We ran HSE06 on r2SCAN geometries on an O atom (bonded to 1 Ga and 3 Zn at 1.87 to 2.16 Å) in amorphous oxide of Ga and Zn in the atomic ratio 1:2 (defect-free, quenched sample 1) (remark: such values missed their lab check; a learned potential made the glass) and found that its NQCC C_Q for ¹⁷O is 3.50 MHz.
When the gas-phase reaction AsH2(SiH3) → AsH + SiH4 is calculated with r2SCAN-D4//PBE0-D3(BJ) (remark: not checked against measurements), the reaction enthalpy at 298 K is 182.6 kJ mol⁻¹.
We ran rev-vdW-DF2 on the reaction Ni(CH2CHCH2)* + H* → Ni* + CH3CHCH2* on Ni/Si-terminated NiSi(111) (remark: this method puts whole depositions too far uphill) and found that its reaction energy E_rxn, non-interacting separate adsorbates is -0.03 eV.
When interstitial Pt in alpha-silicon nitride (space group P31c) (with the pure elements as reservoirs) is calculated with rev-vdW-DF2 with HSE06 band edges (remark: a lower state may be missing; not checked against measurements), the defect formation energy E^f for a mid-gap Fermi level is 4.02 eV and the preferred defect charge q with the electron chemical potential at mid-gap is 0.00 e.